Relaxed structures from a DFT study of Ti on Si's site at the Si core of the 30° Shockley partial in SiC (F-43m)

They can include metastable forms and reference structures, such as a clean host or a free molecule. Learned potentials proposed many of the starting structures, and made any amorphous part.

The defect in the dipole's cell (C288Si287Ti, charge -2), relaxed in r2SCAN:
576
Lattice="16.4965 -15.1155 0.7512 15.6266 15.1155 -0.6638 0 0 12.3218" pbc="T T T"
C 9.609 7.229 -0.281
Si 20.337 5.345 -0.17
C 20.321 7.226 -0.173
Si 11.405 7.851 -0.196
Si 22.091 7.86 -0.226
C 11.427 9.745 -0.177
Si 13.271 2.823 -0.096
C 13.222 4.71 -0.149
C 18.571 4.714 -0.131
Si 15.002 5.335 -0.129
C 14.987 7.224 -0.138
Si 16.765 7.849 -0.132
C 16.772 9.737 -0.105
Si 13.221 10.371 -0.11
Si 18.549 10.361 -0.122
C 18.572 12.247 -0.068
Si 11.669 0.3 0.042
C 13.277 12.265 -0.033
Si 15.073 12.898 -0.016
C 9.974 -0.364 0.118
C 13.5 -2.837 0.169
Si 9.992 -2.25 0.234
Si 20.617 -2.191 0.162
C 24.174 -2.806 0.255
Si 8.254 -4.813 0.372
Si 24.284 -4.692 0.358
C 8.274 -2.994 0.366
C 6.463 -5.391 0.457
Si 4.709 -2.234 0.552
Ti 26.09 -2.156 0.665
C 4.737 -0.338 0.663
Si 3.052 0.319 0.749
C 31.688 -0.32 0.85
Si 29.934 0.321 0.906
C 3.24 2.21 0.919
C 26.346 -0.18 1.013
Si 5.063 2.822 0.98
Si 26.525 2.896 1.148
C 5.101 4.713 1.061
C 26.546 4.769 1.175
Si 6.909 5.321 1.188
Si 8.71 7.876 1.231
C 7.369 -0.5 1.265
C 8.786 2.146 1.318
C 24.747 2.36 1.262
C 10.525 4.702 1.323
Si 22.992 5.388 1.288
C 22.983 7.257 1.298
Si 10.569 2.809 1.383
Si 21.268 2.843 1.396
C 15.902 4.71 1.419
C 21.234 4.729 1.362
Si 12.315 5.331 1.375
Si 17.675 5.336 1.41
C 12.305 7.224 1.358
C 17.657 7.223 1.403
Si 14.092 7.85 1.4
Si 19.431 7.849 1.378
C 14.108 9.743 1.429
C 19.431 9.731 1.4
Si 15.893 10.369 1.446
C 23.087 -0.303 1.482
Si 19.598 0.316 1.542
C 14.179 2.194 1.467
C 19.514 2.204 1.457
Si 15.95 2.822 1.467
C 15.94 12.261 1.512
Si 17.725 12.894 1.5
C 12.525 -0.326 1.62
C 17.842 -0.319 1.577
Si 9.005 0.27 1.574
Si 14.281 0.307 1.58
Si 24.726 0.542 1.612
C 14.404 -12.897 1.7
Si 16.188 -12.269 1.678
C 16.233 -10.381 1.737
Si 18.02 -9.753 1.748
Si 16.221 -4.718 1.741
C 16.17 -2.835 1.688
Si 12.613 -2.209 1.71
Si 17.939 -2.205 1.68
Si 12.692 -9.732 1.787
C 12.691 -7.854 1.804
C 18.032 -7.866 1.769
Si 14.467 -7.228 1.772
Si 19.821 -7.239 1.801
C 14.446 -5.347 1.758
C 19.806 -5.35 1.779
Si 10.89 -4.732 1.822
Si 21.592 -4.717 1.82
C 10.855 -2.853 1.786
C 21.535 -2.826 1.755
Si 7.362 -2.301 1.846
Si 23.306 -2.161 1.751
C 23.417 -7.886 1.914
Si 9.136 -7.245 1.902
C 9.124 -5.377 1.915
C 25.22 -5.32 1.945
Si 5.577 -4.763 2.012
C 5.591 -2.892 2.041
Si 27.033 -4.724 2.103
Si 5.801 0.275 2.119
C 27.142 -2.841 2.262
Si 28.91 -2.209 2.283
C 2.194 -0.326 2.282
Si 0.448 0.317 2.333
C 29.041 -0.311 2.43
Si 27.314 0.362 2.535
C 5.99 2.153 2.51
C 27.391 2.253 2.668
Si 25.66 5.39 2.738
Si 7.82 2.747 2.783
Si 23.886 2.954 2.83
C 7.815 4.665 2.763
C 23.875 4.805 2.819
Si 9.608 5.323 2.835
C 9.609 7.231 2.8
C 22.162 2.228 2.937
C 13.219 4.706 2.931
C 18.573 4.715 2.949
Si 20.34 5.348 2.91
C 14.987 7.224 2.942
C 20.323 7.231 2.906
Si 16.768 7.85 2.948
Si 11.404 7.852 2.886
Si 22.093 7.868 2.854
C 11.426 9.747 2.909
Si 22.218 0.333 3.033
C 11.482 2.184 2.965
C 16.854 2.197 3.016
Si 13.265 2.818 2.986
Si 18.615 2.829 2.992
Si 15 5.334 2.952
C 16.779 9.741 2.975
Si 13.221 10.373 2.973
Si 18.559 10.366 2.958
C 18.604 12.259 3.011
C 15.19 -0.322 3.124
C 20.483 -0.31 3.109
Si 11.587 0.303 3.135
Si 16.942 0.31 3.103
C 13.287 12.266 3.06
Si 15.072 12.898 3.073
C 17.063 -12.903 3.208
Si 18.86 -12.273 3.218
C 13.51 -2.841 3.249
C 18.848 -2.834 3.245
Si 15.271 -2.205 3.217
C 9.791 -0.343 3.218
Si 13.537 -12.252 3.264
C 13.572 -10.367 3.311
C 18.908 -10.384 3.288
Si 20.706 -9.76 3.341
Si 15.351 -9.742 3.288
C 15.357 -7.859 3.308
Si 17.137 -7.231 3.306
C 11.786 -5.357 3.347
C 17.12 -5.348 3.29
Si 13.553 -4.72 3.299
Si 18.9 -4.718 3.302
Si 9.947 -2.217 3.319
Si 20.618 -2.195 3.257
C 10.031 -7.862 3.416
C 20.724 -7.866 3.355
Si 11.803 -7.231 3.356
Si 22.519 -7.235 3.425
C 22.524 -5.328 3.387
C 24.342 -2.743 3.38
C 6.455 -5.373 3.538
Si 8.219 -4.733 3.458
Si 24.319 -4.672 3.451
C 8.18 -2.816 3.458
Si 4.771 -2.242 3.628
Si 26.198 -2.173 3.737
C 4.949 -0.349 3.719
Si 3.151 0.304 3.812
C 31.664 -0.321 3.938
Si 29.917 0.324 3.998
Si 24.774 0.53 3.966
C 3.264 2.199 3.993
C 26.426 -0.303 4.061
Si 5.078 2.812 4.053
C 5.107 4.709 4.133
Si 26.539 2.914 4.234
C 24.783 2.348 4.346
C 26.55 4.78 4.26
Si 6.911 5.32 4.264
Si 8.711 7.875 4.313
C 8.752 2.127 4.418
C 10.518 4.693 4.405
C 21.232 4.731 4.443
Si 22.99 5.393 4.376
C 12.304 7.22 4.438
C 22.981 7.259 4.379
C 14.181 2.193 4.544
C 19.509 2.206 4.538
Si 10.555 2.795 4.47
Si 15.951 2.822 4.545
Si 21.263 2.846 4.48
C 15.902 4.71 4.499
Si 12.312 5.326 4.455
Si 17.676 5.336 4.49
C 17.657 7.222 4.483
Si 14.092 7.847 4.48
Si 19.43 7.847 4.459
C 14.109 9.739 4.509
C 19.429 9.728 4.484
Si 15.895 10.367 4.526
C 23.195 -0.271 4.589
Si 14.284 0.306 4.642
Si 19.586 0.317 4.632
C 15.946 12.259 4.59
Si 17.729 12.895 4.574
C 12.531 -0.329 4.667
C 17.834 -0.318 4.661
C 14.402 -12.896 4.784
Si 16.186 -12.266 4.761
C 16.233 -10.378 4.818
Si 18.021 -9.748 4.828
C 18.035 -7.86 4.849
C 14.446 -5.346 4.841
Si 16.221 -4.718 4.823
C 10.856 -2.858 4.84
C 16.169 -2.835 4.771
C 21.575 -2.809 4.829
Si 12.612 -2.212 4.777
Si 17.937 -2.204 4.762
Si 8.934 0.262 4.825
Si 12.695 -9.728 4.869
C 12.693 -7.851 4.887
Si 14.469 -7.226 4.854
Si 19.825 -7.233 4.882
C 19.817 -5.342 4.859
Si 10.891 -4.735 4.889
Si 21.607 -4.703 4.9
Si 23.365 -2.141 4.852
C 23.418 -7.885 4.993
Si 9.135 -7.247 4.963
C 9.125 -5.381 4.96
C 25.221 -5.327 5.033
Si 5.574 -4.769 5.104
Si 7.34 -2.295 5.108
Si 27.025 -4.726 5.19
C 5.579 -2.901 5.154
C 27.066 -2.83 5.29
C 2.207 -0.323 5.327
Si 28.884 -2.209 5.356
Si 0.456 0.317 5.39
Si 5.724 0.292 5.373
C 29.012 -0.311 5.526
Si 27.255 0.342 5.617
C 5.957 2.177 5.609
C 7.341 -0.49 5.686
C 27.381 2.236 5.743
C 7.809 4.673 5.845
Si 25.654 5.393 5.819
Si 7.801 2.762 5.873
Si 23.893 2.908 5.897
C 23.879 4.781 5.894
Si 9.606 5.323 5.917
C 9.609 7.229 5.88
Si 22.09 7.861 5.936
C 11.499 2.184 6.042
C 22.159 2.228 6.011
C 13.223 4.708 6.01
C 18.57 4.714 6.03
Si 15.002 5.334 6.032
Si 20.337 5.346 5.991
C 14.988 7.223 6.022
C 20.321 7.226 5.988
Si 16.766 7.848 6.029
Si 11.404 7.851 5.964
C 11.426 9.748 5.985
Si 18.55 10.361 6.039
Si 22.252 0.343 6.096
C 16.85 2.197 6.098
Si 13.271 2.822 6.064
Si 18.612 2.829 6.073
C 16.774 9.735 6.056
Si 13.22 10.369 6.051
C 18.575 12.246 6.094
C 13.273 12.262 6.128
Si 15.072 12.897 6.147
C 15.172 -0.321 6.207
C 20.5 -0.304 6.171
Si 11.669 0.299 6.203
Si 16.932 0.31 6.185
C 17.067 -12.903 6.283
Si 13.531 -12.262 6.346
Si 18.864 -12.274 6.294
C 13.499 -2.837 6.329
C 18.855 -2.831 6.32
Si 15.262 -2.204 6.296
Si 20.629 -2.188 6.327
C 9.975 -0.365 6.279
C 13.569 -10.374 6.393
C 18.91 -10.385 6.363
Si 20.708 -9.765 6.418
Si 15.349 -9.746 6.369
C 15.357 -7.861 6.389
C 20.724 -7.869 6.434
Si 11.798 -7.227 6.438
Si 17.138 -7.231 6.386
C 11.776 -5.35 6.429
C 17.122 -5.348 6.37
Si 13.548 -4.717 6.38
Si 18.903 -4.716 6.381
Si 9.992 -2.251 6.395
C 10.022 -7.849 6.498
Si 22.518 -7.239 6.507
C 22.521 -5.333 6.469
Si 8.254 -4.813 6.533
Si 24.314 -4.679 6.536
C 8.274 -2.993 6.527
C 24.322 -2.757 6.477
C 6.463 -5.391 6.618
Si 4.71 -2.234 6.713
Si 26.147 -2.173 6.812
C 4.738 -0.338 6.824
Si 3.053 0.32 6.91
C 31.686 -0.321 7.011
C 26.307 -0.285 7.124
Si 29.931 0.318 7.065
C 3.24 2.21 7.081
Si 5.063 2.822 7.14
C 5.101 4.713 7.222
Si 26.522 2.895 7.306
C 26.544 4.767 7.337
Si 6.909 5.32 7.348
C 7.37 -0.501 7.426
C 24.752 2.347 7.421
Si 22.991 5.388 7.45
Si 8.709 7.871 7.395
C 8.786 2.145 7.479
Si 10.569 2.808 7.543
C 10.525 4.7 7.483
C 21.233 4.729 7.523
Si 12.315 5.328 7.534
C 12.306 7.219 7.515
C 22.982 7.256 7.459
Si 19.431 7.848 7.539
C 23.085 -0.307 7.644
C 14.178 2.194 7.628
C 19.512 2.205 7.617
Si 15.95 2.822 7.627
Si 21.266 2.844 7.557
C 15.902 4.71 7.58
Si 17.675 5.336 7.571
C 17.657 7.223 7.564
Si 14.092 7.847 7.56
C 14.108 9.74 7.589
C 19.431 9.73 7.561
Si 15.893 10.367 7.607
C 17.84 -0.319 7.736
Si 9.005 0.269 7.735
Si 14.281 0.307 7.741
Si 19.595 0.317 7.701
C 15.939 12.259 7.672
Si 17.724 12.894 7.661
Si 16.188 -12.27 7.84
C 16.168 -2.836 7.846
Si 17.937 -2.205 7.837
C 12.524 -0.326 7.781
Si 24.725 0.525 7.756
C 14.404 -12.901 7.862
C 16.233 -10.382 7.898
Si 18.021 -9.753 7.909
Si 12.69 -9.734 7.947
C 18.033 -7.865 7.93
Si 14.466 -7.229 7.932
C 14.445 -5.348 7.918
C 19.81 -5.349 7.939
Si 16.22 -4.719 7.901
C 10.855 -2.853 7.947
C 21.551 -2.824 7.91
Si 12.612 -2.209 7.87
Si 23.328 -2.161 7.93
C 12.69 -7.856 7.965
Si 19.822 -7.238 7.962
Si 10.89 -4.732 7.983
Si 21.597 -4.713 7.982
Si 7.363 -2.302 8.008
C 23.416 -7.886 8.075
Si 9.135 -7.244 8.063
C 9.124 -5.377 8.076
C 25.22 -5.332 8.113
Si 5.577 -4.763 8.173
C 5.592 -2.892 8.203
Si 27.025 -4.732 8.265
C 27.064 -2.834 8.34
Si 5.801 0.275 8.28
Si 28.883 -2.219 8.427
C 2.193 -0.326 8.443
Si 0.446 0.315 8.493
C 29.03 -0.322 8.584
Si 27.294 0.32 8.677
C 5.99 2.152 8.671
C 27.378 2.224 8.815
Si 7.82 2.745 8.943
C 7.814 4.662 8.924
Si 25.658 5.388 8.898
Si 23.886 2.945 8.988
C 23.875 4.799 8.979
Si 9.608 5.319 8.996
C 9.609 7.223 8.961
Si 11.405 7.844 9.042
Si 22.093 7.868 9.015
C 11.482 2.183 9.126
C 22.159 2.226 9.096
Si 13.265 2.817 9.147
C 13.219 4.706 9.092
C 18.572 4.715 9.11
Si 15 5.333 9.113
Si 20.339 5.348 9.071
C 14.987 7.223 9.103
C 20.323 7.23 9.068
Si 16.767 7.849 9.109
C 11.426 9.733 9.058
C 16.779 9.74 9.136
Si 13.216 10.367 9.131
Si 18.559 10.366 9.119
Si 22.212 0.331 9.192
C 16.853 2.197 9.177
Si 18.614 2.829 9.153
C 13.269 12.262 9.206
C 18.603 12.258 9.172
Si 15.062 12.896 9.226
C 15.189 -0.322 9.285
C 20.477 -0.312 9.265
Si 11.587 0.302 9.296
Si 16.941 0.31 9.264
C 17.062 -12.905 9.369
Si 13.529 -12.265 9.421
Si 18.859 -12.274 9.379
C 18.907 -10.385 9.449
Si 15.347 -9.748 9.448
C 17.117 -5.35 9.45
C 13.51 -2.842 9.409
C 18.84 -2.836 9.397
Si 15.27 -2.206 9.376
Si 20.607 -2.198 9.406
C 9.791 -0.344 9.379
C 13.566 -10.376 9.471
Si 20.704 -9.763 9.502
C 15.354 -7.863 9.468
C 20.721 -7.869 9.516
Si 11.802 -7.232 9.517
Si 17.135 -7.234 9.466
C 11.785 -5.358 9.508
C 22.518 -5.333 9.55
Si 13.553 -4.721 9.459
Si 18.896 -4.72 9.461
C 24.318 -2.753 9.55
Si 9.947 -2.217 9.48
C 10.03 -7.864 9.576
Si 22.516 -7.239 9.588
Si 8.218 -4.733 9.619
Si 24.311 -4.681 9.615
C 8.18 -2.817 9.62
C 6.455 -5.373 9.699
Si 4.771 -2.243 9.789
Si 26.168 -2.198 9.883
C 4.949 -0.35 9.88
Si 3.15 0.303 9.972
C 31.659 -0.323 10.095
Si 24.765 0.518 10.119
C 26.415 -0.323 10.228
Si 29.911 0.317 10.154
C 3.263 2.197 10.154
Si 5.077 2.81 10.213
C 5.105 4.705 10.294
Si 26.534 2.903 10.388
C 26.548 4.772 10.417
Si 6.909 5.316 10.425
C 24.779 2.337 10.506
Si 22.99 5.391 10.536
C 22.981 7.258 10.539
Si 8.707 7.868 10.472
C 8.751 2.126 10.579
Si 10.555 2.794 10.632
Si 21.263 2.845 10.64
C 10.517 4.692 10.567
C 21.232 4.73 10.603
Si 12.311 5.326 10.616
C 12.303 7.219 10.598
C 17.656 7.222 10.645
Si 14.091 7.847 10.641
Si 19.43 7.847 10.62
C 19.428 9.728 10.645
C 23.182 -0.28 10.744
C 14.181 2.194 10.706
C 19.509 2.204 10.698
Si 15.951 2.822 10.706
C 15.902 4.71 10.66
Si 17.675 5.335 10.651
C 14.107 9.74 10.668
Si 15.893 10.367 10.685
C 15.94 12.259 10.746
Si 17.726 12.895 10.732
C 12.531 -0.329 10.829
C 17.833 -0.32 10.822
Si 14.284 0.306 10.803
Si 19.585 0.316 10.792
C 14.397 -12.902 10.942
Si 16.183 -12.269 10.92
C 16.168 -2.836 10.931
Si 12.612 -2.213 10.938
Si 17.935 -2.206 10.921
C 16.229 -10.381 10.979
Si 18.017 -9.751 10.989
Si 12.693 -9.732 11.029
C 12.691 -7.854 11.047
C 18.03 -7.865 11.01
Si 14.467 -7.229 11.014
Si 19.819 -7.239 11.043
C 14.445 -5.348 11.001
C 19.806 -5.349 11.019
Si 10.891 -4.736 11.05
Si 16.219 -4.72 10.983
C 10.856 -2.858 11.002
C 21.532 -2.816 10.972
Si 23.31 -2.161 10.999
Si 8.934 0.262 10.986
Si 9.135 -7.248 11.124
C 9.125 -5.382 11.121
Si 21.592 -4.71 11.059
C 23.414 -7.891 11.154
C 25.214 -5.34 11.189
Si 5.573 -4.769 11.265
Si 27.025 -4.75 11.34
C 5.578 -2.901 11.315
Si 7.339 -2.295 11.269
C 27.096 -2.882 11.375
Si 28.881 -2.215 11.514
C 2.204 -0.324 11.487
Si 0.453 0.316 11.549
Si 5.723 0.292 11.534
C 29.014 -0.315 11.685
C 7.341 -0.49 11.847
Si 27.266 0.346 11.777
C 5.957 2.177 11.77
C 27.382 2.24 11.896
Si 7.801 2.761 12.034
C 7.808 4.672 12.006
Si 25.655 5.39 11.979
Si 23.891 2.908 12.057
C 23.879 4.78 12.053
Si 9.606 5.323 12.079
C 11.499 2.184 12.204
C 22.158 2.227 12.171
Si 18.613 2.828 12.234
C 20.499 -0.306 12.332
Si 16.933 0.309 12.346
Si 22.251 0.343 12.254
C 16.851 2.196 12.259
C 17.065 -12.905 12.442
C 15.173 -0.321 12.368
Si 13.531 -12.261 12.504
Si 18.862 -12.276 12.454
C 18.907 -10.388 12.524
Si 15.348 -9.746 12.53
C 15.355 -7.862 12.55
Si 17.136 -7.233 12.547
C 17.119 -5.349 12.531
Si 13.548 -4.718 12.541
Si 18.898 -4.719 12.543
C 18.847 -2.834 12.482
Si 15.264 -2.205 12.458
C 13.569 -10.373 12.553
Si 20.704 -9.77 12.578
C 20.717 -7.878 12.595
Si 11.798 -7.228 12.598
C 11.776 -5.351 12.59
C 22.5 -5.355 12.629
C 10.022 -7.851 12.657
Si 22.508 -7.251 12.667
